Calculated properties

Ag2Au3Sr in P6/mmm by r2SCAN meta-GGA → density of electronic states at εF 0.34 per eV per atom
AgBa2N in Cmcm by r2SCAN+rVV10 → density of electronic states at εF 0.063 per eV per atom
Bi4F15 in R-3c by r2SCAN meta-GGA → density of electronic states at εF 0.24 per eV per atom
rock-salt SnSb in Fm-3m by r2SCAN+rVV10 → density of electronic states at εF 0.37 per eV per atom
Ca6PdIn3 in P21/m by r2SCAN meta-GGA → density of electronic states at εF 0.46 per eV per atom
AlCr3V4 in P4/mmm by r2SCAN meta-GGA → density of electronic states at εF 0.79 per eV per atom
AuPd3Sb in C2/c by r2SCAN meta-GGA → density of electronic states at εF 0.46 per eV per atom
CoRhV in Cm by r2SCAN meta-GGA → density of electronic states at εF 0.67 per eV per atom
InZnZr3 in P21/m by r2SCAN meta-GGA → density of electronic states at εF 0.57 per eV per atom
Au3Ga4La2Sn in P-4m2 by r2SCAN meta-GGA → density of electronic states at εF 0.34 per eV per atom
LaZn2 in P-62m by r2SCAN meta-GGA → density of electronic states at εF 0.58 per eV per atom
Ag3SnZn in P21/m by r2SCAN meta-GGA → density of electronic states at εF 0.30 per eV per atom
AgInMgPt in F-43m by r2SCAN meta-GGA → density of electronic states at εF 0.28 per eV per atom
ScFeRh2Sb2 in Pmn21 by r2SCAN meta-GGA → density of electronic states at εF 0.32 per eV per atom
Y3Mg3Pt2Cu in P-62m by r2SCAN meta-GGA → density of electronic states at εF 0.75 per eV per atom
MnPt2Rh5 in I4/mmm by r2SCAN meta-GGA → density of electronic states at εF 1.21 per eV per atom
Al4Au4Ca3 in Immm by r2SCAN meta-GGA → density of electronic states at εF 0.42 per eV per atom
Be4Pt5Zn in P4/mmm by r2SCAN meta-GGA → density of electronic states at εF 0.15 per eV per atom
Au10In6Zn in C2/m by r2SCAN meta-GGA → density of electronic states at εF 0.29 per eV per atom
GaLaPd in P-62m by r2SCAN meta-GGA → density of electronic states at εF 0.71 per eV per atom
Ga5Al4 in I4/mmm by r2SCAN meta-GGA → density of electronic states at εF 0.38 per eV per atom
4Hb-TaSe2 in P63/mmc by r2SCAN+rVV10 → density of electronic states at εF 0.44 per eV per atom
PTi2 in Pnma by r2SCAN meta-GGA → density of electronic states at εF 0.80 per eV per atom
AuGeTe2 in Pmm2 by r2SCAN+rVV10 → density of electronic states at εF 0.32 per eV per atom
Au2In3Ti3 in P-62m by r2SCAN meta-GGA → density of electronic states at εF 0.59 per eV per atom
LaPPt in P63/mmc by r2SCAN meta-GGA → density of electronic states at εF 0.28 per eV per atom
BHf3Sn in Cmcm by r2SCAN meta-GGA → density of electronic states at εF 0.45 per eV per atom
Ag3SnSr2 in Cm by r2SCAN meta-GGA → density of electronic states at εF 0.45 per eV per atom
Ag3SrZn2 in Cmcm by r2SCAN meta-GGA → density of electronic states at εF 0.38 per eV per atom
AuLaRhSi2 in I-4m2 by r2SCAN meta-GGA → density of electronic states at εF 0.65 per eV per atom
Cu5AlSi2 in Pbam by r2SCAN meta-GGA → density of electronic states at εF 0.26 per eV per atom
LaPdRh in Imma by r2SCAN meta-GGA → density of electronic states at εF 0.57 per eV per atom